Computed values

[r2SCAN] Sc2TaPt9 (space group P4/mmm): ΔH_f = -1.02 eV atom⁻¹
[r2SCAN] ZrPd5Pt2 (space group Pbam): ΔH_f = -0.53 eV atom⁻¹